PBEsol run on TaTi₅ (space group P-62m), under uniaxial strain of -2.4% in the [0001] direction finished: cell volume per atom = 16.7 Å³ per atom
rev-vdW-DF2 run on SnHf₄Se₈Te₂ (space group P3m1) finished: cell volume per atom = 26.2 Å³ per atom
LDA run on ZnSr₃S₄ (space group P4/mmm) finished: cell volume per atom = 23.7 Å³ per atom
PBEsol run on CoMo₁₅ (space group Pm-3m), under uniaxial strain of +1.5% in the [111] direction finished: cell volume per atom = 15.2 Å³ per atom